{"compound": "Cu₂CdHfO₄", "space_group": "C2/m, #12", "method": "MACE-MPA-0 (machine-learned potential)", "formation energy [eV/atom]": -1.83}
{"compound": "HfTi₃O₈", "space_group": "C2/m, #12", "method": "GGA-PBEsol", "remark": "doubtful", "mean electron effective mass [m_e]": 0.91}